DFT results

- amorphous InGaZnO4 quenched at 270 K/ps, O atom (bonded to 2 In and 2 Ga; 2.87 Å from the defect) at an O vacancy holding one H (charge +1; as H on metal; the missing O was bonded to 1 In and 2 Zn; nearest metals Zn at 1.8 Å, In at 2.2 Å, Zn at 2.3 Å, In at 2.8 Å and Ga at 3.1 Å): LAK on r²SCAN geometries (remark: such values missed their lab check; a learned potential made the glass; includes a lasting rearrangement of the glass) ¹⁷O quadrupolar coupling constant C_Q 3.42 MHz